Computed values

When Ti6Nb2CN7 (space group R-3m, no. 166) (spin-orbit: if heavy) is calculated with DFT (r2SCAN), the r2SCAN logarithmically averaged phonon energy ħω_log, with the spin-orbit coupling correction if any is 27.2 meV, the r2SCAN London penetration depth λL in the clean limit, including any SOC correction is 45 nm, the r2SCAN superconducting coherence length in the clean limit, including any spin-orbit correction is 22 nm, the r2SCAN pairing gap variation over the Fermi surface, with spin-orbit correction if any is 37 % and the r2SCAN λ⟨ω²⟩ with spin-orbit correction where applied is 1277 meV².

As measured, TaN (hexagonal, P-62m) has a cohesive energy of 7.8 eV per atom (atomization enthalpy at 298 K, thermochemical cycle). As measured, TaN (phase not stated) has a density of 14.4 g/cm³. We ran DFT (r2SCAN) on tantalum nitride (space group I41md, no. 109) and found that its mass density is 15.02 g cm⁻³ and its energy of cohesion is 7.67 eV atom⁻¹.

When Mg4SiS6 (space group Cc, no. 9) is calculated with DFT (r2SCAN), the mass density is 2.22 g cm⁻³, the formation energy with respect to competing phases is 44 meV/atom and the energy of cohesion is 4.07 eV atom⁻¹.

We ran r2SCAN+DMFT at 600 K with no U on the anions on YTiO3 (space group P-1, no. 2) (double counting: following, bands: r2scan, kelvin: 600, wavelength: 633) and found that its reflectivity at 633 nm (DMFT) is 38 %, its optical absorption coefficient α at λ = 633 nm (DMFT) is 36.8 per μm, its DMFT absorption onset (α = 5 μm⁻¹) in the insulating state is 0.9 eV and its fraction of incident solar energy absorbed by the 200 nm insulating layer in DMFT is 85 %.

When chalcopyrite CuBSe2 (temperature: 300) is calculated with r2SCAN+rVV10, the lattice contribution to the thermal conductivity at room temperature, maximized over direction (Boltzmann equation, r2SCAN functional) is 8.46 W m-1 K-1, the isotropic average of the lattice thermal conductivity tensor at room temperature without isotopic disorder (phonon Boltzmann equation, r2SCAN meta-GGA) is 8.27 W m-1 K-1, the proportion of heat-carrying phonon scattering due to four-phonon interactions in an r2SCAN BTE calculation at room temperature is 6.8 %, the mean free path above which phonons carry half of the heat at room temperature (Boltzmann transport, r²SCAN) is 105.7 nm, the r2SCAN phonon thermal conductivity in the a direction at room temperature from Boltzmann transport theory is 7.72 W m-1 K-1 and the component of the lattice thermal conductivity tensor along b at room temperature (DFT-r2SCAN, BTE) is 7.72 W m-1 K-1.

When PbCu2SiTe4 (space group I-42m) is calculated with DFT (r2SCAN), the atomic volume is 30.0 Å³ per atom.

We ran DFT (r2SCAN) on BaSrBiAlO6 (space group I-4, no. 82) and found that its net spin moment is 0.00 μB/atom.

We ran DFT (r2SCAN) on Mg2Ga4Al (space group I4/mmm) and found that its shear elastic modulus is 36 GPa and its modulus of elasticity is 90 GPa.